DFT results

Ta4Au (I4/m) | EAM (force field) (remark: doubtful: it relaxed to a cell whose proportions differ from the given one's by over 8%) | lowest zone-center optical phonon frequency (negative if imaginary) 88.88 cm-1
Hf2SnS4Se2 (P3m1) | r²SCANh | strong optical absorption onset E_onset at 10 μm⁻¹ 2.643 eV | reflectivity R(λ = 589 nm) 27.12 % | index of refraction n for 589 nm light 3.173 | optical extinction coefficient at a wavelength of 589 nm 0.005 | index of refraction n for 193 nm light 2.502 | optical extinction coefficient at a wavelength of 193 nm 1.709
LaAgSeSO8 (P3m1) | TM | computed lowest direct bandgap 2.852 eV
Sn6N6TeS2 (P-31m) | DFT-PBEsol | bulk modulus B 119 GPa